Computed values

Calculations on HgBaCs₂F₆ (space group Fm3̄m, No. 225) with r2SCAN meta-GGA yield a distance to the next valence band of 0.00 eV.
Calculations on CsYP2O7 (space group P21/c) with r2SCAN meta-GGA yield a distance to the next valence band of 0.00 eV.
With r2SCAN meta-GGA, we obtain for InPb₂TlF₈ (space group P2/m, No. 10) a distance to the next valence band of 0.72 eV.
With r²SCAN+rVV10, we obtain for TiP₂Se₆ (space group Fdd2, No. 43) a distance to the next valence band of 0.17 eV.
Calculations on C₁₆H₁₈Cl₂N₂OZn (space group P1̄, No. 2) with r²SCAN+rVV10 yield a distance to the next valence band of 0.08 eV.
With r²SCAN+rVV10, we obtain for Cs7Cd3Br13 (space group I4/mcm) a distance to the next valence band of 0.00 eV.
Calculations on RbSr2AtO6 (space group R-3) with r2SCAN meta-GGA yield a distance to the next valence band of 0.03 eV.
With r²SCAN+rVV10, we obtain for HoTlS₂ (space group R3̄m, No. 166) a distance to the next valence band of 1.03 eV.